Calculated properties

the aqueous cleavage of the Si-O bond of Si(OH)-O at a corner of the cube Si8O12, whose other corners bear H (a cluster model of SiO2) by acid hydrolysis with H3O⁺, 3 further explicit waters, etchant at 1 mol/L, associative path / PBE0-D3(BJ)/SMD//B3LYP-D4 (remark: this method missed its lab check; the change with temperature is unreliable; probably too high, as the hydronium must stay beside the bond) / log₁₀(k$_{TST}$/s⁻¹) per bond (80 °C, [etchant] = 1 M): -3.6 / log₁₀(k$_{TST}$/s⁻¹) per bond (160 °C, [etchant] = 1 M): -2.2
the aqueous cleavage of the Si-O bond of Si(OH)2-O in the ring Si(OH)2O(SiH2O) (a cluster model of strained SiO2) by F⁻ with NH4⁺, 3 further explicit waters, etchant at 1 mol/L, its parts already together, associative path / DLPNO-CCSD(T)/CBS//B3LYP-D4 plus ωB97M-V/SMD solvation (remark: this method missed its lab check; the change with temperature is unreliable) / per-bond log10 TST rate (rate in s⁻¹) for 1 M preassociated etchant at T = 80 °C: 7.5
cleavage of the Si-H bond of Si(OSiH$_3$)(SiH$_3$)$_2$-H by H2O with H$_3$PO$_4$ assistance in water (model of the native oxide of Si), 1 M etchant, 3 more waters treated explicitly, associative channel / r2SCAN-D4/SMD//B3LYP-D4 (remark: this method missed its lab check; the change with temperature is unreliable) / log₁₀(k$_{TST}$/s⁻¹) per bond (80 °C, [etchant] = 1 M): -1.4 / log₁₀(k$_{TST}$/s⁻¹) per bond (160 °C, [etchant] = 1 M): -0.7
Si–O bond cleavage in Si(OH)$_3$-OSiH$_3$ (a cluster model of SiO$_2$) by H$_3$PO$_4$ in aqueous solution, no explicit water beyond the model, etchant concentration 1 mol·L⁻¹, associative mechanism / r2SCAN-D4/SMD//B3LYP-D4 (remark: this method missed its lab check; the change with temperature is unreliable) / log₁₀(k$_{TST}$/s⁻¹) per bond (80 °C, [etchant] = 1 M): 0.5 / log₁₀(k$_{TST}$/s⁻¹) per bond (160 °C, [etchant] = 1 M): 1.0
the aqueous cleavage of the Ti-O bond of Ti(OSiH3)2(OH)-OSiH3 (a cluster model of a silicate of Ti) by HF with H3O⁺, 3 further explicit waters, etchant at 1 mol/L, its parts already together, a path on which the metal first binds the new group / PBE0-D3(BJ)/SMD//B3LYP-D4 (remark: this method missed its lab check; the change with temperature is unreliable; the metal has fewer neighbors than in many solids, so may react far more easily than its film; the metal may hold too few waters; ωB97M-V's barriers on metals are below measured ones; forms with a further bridge, which can be much lower, were left out) / per-bond log10 TST rate (rate in s⁻¹) for 1 M preassociated etchant at T = 80 °C: 7.8
NH$_2$O⁻-induced splitting of Si(OH)$_3$-GeH$_3$ (SiGe model cluster) at its Si–Ge bond under aqueous conditions, 1 M etchant, 3 more waters treated explicitly, associative channel / r2SCAN-D4/SMD//B3LYP-D4 (remark: this method missed its lab check; the change with temperature is unreliable; ωB97M-V's barriers for Ge and SiGe are far above those from measured etch rates) / log₁₀(k$_{TST}$/s⁻¹) per bond (80 °C, [etchant] = 1 M): 6.3
Ge-O bond breaking by HF(aq) plus H$_3$O⁺(aq) in SiGe modeled as a Ge(SiH$_3$)$_3$-OH cluster, 1 M pre-complexed etchant, +3 explicit H2O, associative route / PBE0-D3(BJ)/SMD//B3LYP-D4 (remark: this method missed its lab check; the change with temperature is unreliable; rough, as its top isn't a saddle) / per-bond log10 TST rate (rate in s⁻¹) for 1 M preassociated etchant at T = 80 °C: 6.0
OH⁻-induced splitting of Ge(SiH$_3$)$_2$F-SiH$_3$ (SiGe model cluster) at its Ge–Si bond under aqueous conditions, 1 M etchant, 3 more waters treated explicitly, associative channel / r2SCAN-D4/SMD//B3LYP-D4 (remark: this method missed its lab check; the change with temperature is unreliable; ωB97M-V's barriers for Ge and SiGe are far above those from measured etch rates) / log₁₀(k$_{TST}$/s⁻¹) per bond (80 °C, [etchant] = 1 M): -3.3
aqueous cleavage of the Si-Si bond of Si(OH)2-Si on an edge of a ten-atom cage cut from silicon and capped with H, as on a (100) face (a cluster model of silicon) by acid hydrolysis with H3O⁺, 3 additional explicit water molecules, 1 M etchant, direct pathway without adduct formation / PBE0-D3(BJ)/SMD//B3LYP-D4 (remark: this method missed its lab check; the change with temperature is unreliable; probably too high, as the hydronium must stay beside the bond) / log₁₀(k$_{TST}$/s⁻¹) per bond (80 °C, [etchant] = 1 M): -6.4 / log₁₀(k$_{TST}$/s⁻¹) per bond (160 °C, [etchant] = 1 M): -5.0
WO$_2$(OH)-NHWO$_2$OH + HCl reaction in water (W–N cleavage, cluster model of an oxidized W nitride surface), via initial addition of the incoming ligand to the metal, 1 M etchant as a preformed complex, 3 added explicit waters / LC-ωPBE-D3(BJ)/SMD//B3LYP-D4 (remark: this method missed its lab check; the change with temperature is unreliable; the metal has fewer neighbors than in many solids, so may react far more easily than its film; the metal may hold too few waters; ωB97M-V's barriers on metals are below measured ones; forms with a further bridge, which can be much lower, were left out) / per-bond log10 TST rate (rate in s⁻¹) for 1 M preassociated etchant at T = 80 °C: 8.0
Si(OH)$_3$-C$_6$H$_5$ cluster (modelling a low-k film, as deposited or after a plasma) undergoing Si-C bond cleavage by HF in water, 3 additional explicit water molecules, 1 M etchant, direct pathway without adduct formation / PBE0-D3(BJ)/SMD//B3LYP-D4 (remark: this method missed its lab check; the change with temperature is unreliable) / log₁₀(k$_{TST}$/s⁻¹) per bond (80 °C, [etchant] = 1 M): -7.1
neutral Hf–O bond hydrolysis in Hf(OH)$_3$–OHf(OH)$_3$ (HfO$_2$ cluster model) in water, pure-water hydrolysis, 4 explicit water molecules added / r2SCAN-D4/SMD//B3LYP-D4 (remark: this method missed its lab check; the change with temperature is unreliable; the metal has fewer neighbors than in many solids, so may react far more easily than its film; the metal may hold too few waters; ωB97M-V's barriers on metals are below measured ones; forms with a further bridge, which can be much lower, were left out) / log10 of the per-bond transition state theory rate in s⁻¹ at 80 °C in pure H2O: 4.7 / log10 of the per-bond transition state theory rate in s⁻¹ at 160 °C in pure H2O: 6.2
Si-N cleavage reaction in the SiN_x wet etch by aqueous H$_3$PO$_4$ (model cluster Si(NH$_2$)$_3$-NH$_2$), 1 M etchant, 4 more waters treated explicitly, associative channel / LC-ωPBE-D3(BJ)/SMD//B3LYP-D4 (remark: this method missed its lab check; the change with temperature is unreliable; ωB97M-V's Si-N barriers are far below those from measured etch rates) / log₁₀(k$_{TST}$/s⁻¹) per bond (80 °C, [etchant] = 1 M): 4.6 / log₁₀(k$_{TST}$/s⁻¹) per bond (160 °C, [etchant] = 1 M): 6.3
the aqueous cleavage of the Mo-N bond of MoO2(OH)-NHMoO2OH (a cluster model of the oxidised surface of a nitride of Mo) by HF with H3O⁺, 3 further explicit waters, etchant at 1 mol/L, its parts already together, a path on which the metal first binds the new group / LC-ωPBE-D3(BJ)/SMD//B3LYP-D4 (remark: this method missed its lab check; the change with temperature is unreliable; the metal has fewer neighbors than in many solids, so may react far more easily than its film; the metal may hold too few waters; ωB97M-V's barriers on metals are below measured ones; forms with a further bridge, which can be much lower, were left out) / per-bond log10 TST rate (rate in s⁻¹) for 1 M preassociated etchant at T = 80 °C: 7.1
aqueous cleavage of the B-O bond of BF2-OSi(OH)3 (a cluster model of borosilicate glass) by F⁻ with NH4⁺, 1 M pre-complexed etchant, +3 explicit H2O, associative route / ωB97M-V/C-PCM//B3LYP-D4 (remark: this method missed its lab check; the change with temperature is unreliable) / per-bond log10 TST rate (rate in s⁻¹) for 1 M preassociated etchant at T = 80 °C: -3.1
the aqueous cleavage of the Sn-O bond of Sn(OH)3-OSn(OH)3 (a cluster model of SnO2) by acid hydrolysis with H3O⁺, 2 further explicit waters, etchant at 1 mol/L, hydrolysis / PBE0-D3(BJ)/SMD//B3LYP-D4 (remark: this method missed its lab check; the change with temperature is unreliable; rough, as its top isn't a saddle; the metal has fewer neighbors than in many solids, so may react far more easily than its film; the metal may hold too few waters; ωB97M-V's barriers on metals are below measured ones; forms with a further bridge, which can be much lower, were left out) / log₁₀(k$_{TST}$/s⁻¹) per bond (80 °C, [etchant] = 1 M): 7.0 / log₁₀(k$_{TST}$/s⁻¹) per bond (160 °C, [etchant] = 1 M): 8.1
the aqueous cleavage of the Zn-Se bond of Zn(OH)(H2O)2-SeH (a cluster model of ZnSe) by HCl, 3 further explicit waters, etchant at 1 mol/L, its parts already together, a path on which the metal first binds the new group / ωB97M-V/C-PCM//B3LYP-D4 (remark: this method missed its lab check; the change with temperature is unreliable; the metal has fewer neighbors than in many solids, so may react far more easily than its film; the metal may hold too few waters; ωB97M-V's barriers on metals are below measured ones) / per-bond log10 TST rate (rate in s⁻¹) for 1 M preassociated etchant at T = 80 °C: 4.0
rupture of the Si–N linkage upon H$_2$PO$_4$⁻ attack on Si(NHSiH$_3$)F$_2$–NHSiH$_3$ (a molecular model of silicon nitride) in aqueous media, 1 M etchant, 3 more waters treated explicitly, associative channel / ωB97M-V/C-PCM//B3LYP-D4 (remark: this method missed its lab check; the change with temperature is unreliable; ωB97M-V's Si-N barriers are far below those from measured etch rates) / log₁₀(k$_{TST}$/s⁻¹) per bond (80 °C, [etchant] = 1 M): 6.3 / log₁₀(k$_{TST}$/s⁻¹) per bond (160 °C, [etchant] = 1 M): 5.7
neutral Si–O bond hydrolysis in Si(OH)F$_2$–OSiH$_3$ (SiO$_2$ cluster model) in water, 2 additional explicit water molecules, pure water, associative mechanism / LC-ωPBE-D3(BJ)/SMD//B3LYP-D4 (remark: this method missed its lab check; the change with temperature is unreliable) / log10 of the per-bond transition state theory rate in s⁻¹ at 80 °C in pure H2O: 3.2 / log10 of the per-bond transition state theory rate in s⁻¹ at 160 °C in pure H2O: 3.5
acetic-acid cleavage of the Si–N bond in SiF$_3$–N(SiH$_3$)$_2$ (Si3N4 cluster model) in aqueous solution, 1 M etchant, 3 more waters treated explicitly, associative channel / PBE0-D3(BJ)/SMD//B3LYP-D4 (remark: this method missed its lab check; the change with temperature is unreliable; another of the molecules may react from a side branch more easily; ωB97M-V's Si-N barriers are far below those from measured etch rates) / log₁₀(k$_{TST}$/s⁻¹) per bond (80 °C, [etchant] = 1 M): 4.5
the aqueous cleavage of the Si-F bond of Si(SiH3)3-F (a cluster model of silicon after a halogen's etch) by water, 1 further explicit water, in pure water, direct path with no adduct / LC-ωPBE-D3(BJ)/SMD//B3LYP-D4 (remark: this method missed its lab check; the change with temperature is unreliable) / log10 of the per-bond transition state theory rate in s⁻¹ at 80 °C in pure H2O: -3.5 / log10 of the per-bond transition state theory rate in s⁻¹ at 160 °C in pure H2O: -1.9
the aqueous cleavage of the B-O bond of B(OH)2-OSi(OH)3 (a cluster model of borosilicate glass) by acid hydrolysis with H3O⁺, 6 further explicit waters, etchant at 1 mol/L, associative path / LC-ωPBE-D3(BJ)/SMD//B3LYP-D4 (remark: this method missed its lab check; the change with temperature is unreliable; probably too high, as the hydronium must stay beside the bond) / log₁₀(k$_{TST}$/s⁻¹) per bond (80 °C, [etchant] = 1 M): 3.3 / log₁₀(k$_{TST}$/s⁻¹) per bond (160 °C, [etchant] = 1 M): 3.1
aqueous cleavage of the Ge-Ge bond of Ge(OH)-Ge at a corner of a ten-atom cage cut from germanium and capped with H, as on a (111) face (a cluster model of germanium) by HF, 1 M etchant, 3 more waters treated explicitly, associative channel / ωB97M-V/C-PCM//B3LYP-D4 (remark: this method missed its lab check; the change with temperature is unreliable; rough, as its top isn't a saddle; ωB97M-V's barriers for Ge and SiGe are far above those from measured etch rates) / log₁₀(k$_{TST}$/s⁻¹) per bond (80 °C, [etchant] = 1 M): -9.1
the aqueous cleavage of the Si-Ge bond of SiH2(GeH3)-GeH3 (a cluster model of SiGe) by F⁻, 2 further explicit waters, etchant at 1 mol/L, associative path / ωB97M-V/C-PCM//B3LYP-D4 (remark: this method missed its lab check; the change with temperature is unreliable; ωB97M-V's barriers for Ge and SiGe are far above those from measured etch rates) / log₁₀(k$_{TST}$/s⁻¹) per bond (80 °C, [etchant] = 1 M): 3.4
aqueous cleavage of the Si-Ge bond of Si(OH)2-Ge on an edge of a ten-atom cage cut from silicon and capped with H, as on a (100) face, with Si elsewhere (a cluster model of SiGe) by OH⁻, 1 M etchant, 3 more waters treated explicitly, associative channel / LC-ωPBE-D3(BJ)/SMD//B3LYP-D4 (remark: this method missed its lab check; the change with temperature is unreliable; ωB97M-V's barriers for Ge and SiGe are far above those from measured etch rates) / log₁₀(k$_{TST}$/s⁻¹) per bond (80 °C, [etchant] = 1 M): 2.8
silicon–bromine bond cleavage by HF in aqueous media on a halogen-etched silicon surface modeled as a SiH$_2$(SiH$_3$)–Br cluster, 1 M etchant, 3 more waters treated explicitly, associative channel / r2SCAN-D4/SMD//B3LYP-D4 (remark: this method missed its lab check; rough, as its top isn't a saddle) / log₁₀(k$_{TST}$/s⁻¹) per bond (25 °C, [etchant] = 1 M): 7.5
the aqueous cleavage of the Si-N bond of SiF2-NH in the ring SiF2NH(SiH2NH) (a cluster model of silicon nitride) by H3PO4, 3 further explicit waters, etchant at 1 mol/L, associative path / r2SCAN-D4/SMD//B3LYP-D4 (remark: this method missed its lab check; the change with temperature is unreliable; ωB97M-V's Si-N barriers are far below those from measured etch rates) / log₁₀(k$_{TST}$/s⁻¹) per bond (80 °C, [etchant] = 1 M): 7.1 / log₁₀(k$_{TST}$/s⁻¹) per bond (160 °C, [etchant] = 1 M): 6.5
Si–O bond cleavage in SiH$_2$(GeH$_3$)-OH (a cluster model of SiGe) by HF in aqueous solution, 1 M etchant, 3 more waters treated explicitly, associative channel / ωB97M-V/C-PCM//B3LYP-D4 (remark: this method missed its lab check; the change with temperature is unreliable) / log₁₀(k$_{TST}$/s⁻¹) per bond (80 °C, [etchant] = 1 M): 1.4
the aqueous cleavage of the Ge-F bond of Ge(OH)3-F by HF with H3O⁺, 3 further explicit waters, etchant at 1 mol/L, its parts already together, associative path / LC-ωPBE-D3(BJ)/SMD//B3LYP-D4 (remark: this method missed its lab check; the change with temperature is unreliable) / per-bond log10 TST rate (rate in s⁻¹) for 1 M preassociated etchant at T = 80 °C: 5.2
rupture of the Ti–N linkage of TiF$_3$-NH$_2$, a molecular model of the oxidised titanium nitride surface, by the F⁻ anion in aqueous medium, 1 M etchant, 3 more waters treated explicitly, bond from the metal to the incoming group forms first / ωB97M-V/C-PCM//B3LYP-D4 (remark: this method missed its lab check; the change with temperature is unreliable; the metal has fewer neighbors than in many solids, so may react far more easily than its film; the metal may hold too few waters; ωB97M-V's barriers on metals are below measured ones) / log₁₀(k$_{TST}$/s⁻¹) per bond (80 °C, [etchant] = 1 M): 6.4
Zr-O bond breaking by acid hydrolysis (H$_3$O⁺, aqueous) in the ZrF$_3$-OZr(OH)$_3$ cluster model of ZrO$_2$, 1 M etchant, +3 explicit H2O, hydrolytic cleavage / r2SCAN-D4/SMD//B3LYP-D4 (remark: this method missed its lab check; the change with temperature is unreliable; the metal has fewer neighbors than in many solids, so may react far more easily than its film; the metal may hold too few waters; ωB97M-V's barriers on metals are below measured ones; forms with a further bridge, which can be much lower, were left out) / log₁₀(k$_{TST}$/s⁻¹) per bond (80 °C, [etchant] = 1 M): 4.5 / log₁₀(k$_{TST}$/s⁻¹) per bond (160 °C, [etchant] = 1 M): 6.1
aqueous-phase Si–O bond cleavage of Si(NH$_2$)$_2$(OH)–OSiH$_3$ (silicon oxynitride cluster) involving two HF, 1 M pre-complexed etchant, +3 explicit H2O, associative route / LC-ωPBE-D3(BJ)/SMD//B3LYP-D4 (remark: this method missed its lab check; the change with temperature is unreliable; probably overstates the barrier, as another protonated group would leave first) / per-bond log10 TST rate (rate in s⁻¹) for 1 M preassociated etchant at T = 80 °C: 0.4